GGA-PBEsol gives monoclinic CrWCl₂F₄ (space group No. 12) a mean bond length at the F site for 2-fold coordination of 1.967 angstrom and a mean bond length at the Cl site for 2-fold coordination of 2.439 angstrom.
r2SCAN meta-GGA gives monoclinic Sc₂Se₂O₆ClF (space group No. 6) a mean bond length at the F site for 2-fold coordination of 2.459 angstrom and a mean bond length at the Cl site for 2-fold coordination of 2.464 angstrom.